According to CAM-B3LYP, RuIn3 (P42/mnm) (geometry optimized with r2SCAN) has a computed bandgap of 2.70 eV.